Calculated properties

PtAgB2F8 [P-3m1] was studied in r²SCAN, where its theoretical band gap equals 0.00 eV.
Within GGA-PBEsol, V5MoSi2 [P-4m2] (remark: doubtful) is found to have a n at 589 nm of 3.726, a k at 589 nm of 3.554 and a k at 193 nm of 2.178.
C8H9NSe [P-1] ((001) biaxial strain, ε = +0.75%) was studied in rVV10, where its maximum first-shell bond length around nitrogen equals 1.040 Å and its lattice strain perpendicular to the (001) planes equals -1.356 %.
Within r²SCAN0, ZrO2 [Pca21] is found to have a theoretical band gap of 6.68 eV. Measurements on ZrO2 (phase not stated) find a band gap of 5.8 eV (gate oxide).